Calculated properties

amorphous InGaZnO4, O atom (bonded to 1 In, 2 Ga and 1 Zn at 1.87 to 2.19 Å), defect-free, quenched sample 6 by r²SCAN (remark: such values missed their lab check; a learned potential made the glass; the sign means little, as η is near 1) -> ¹⁷O quadrupole coupling constant (C_Q) 2.13 MHz, EFG tensor asymmetry 0.91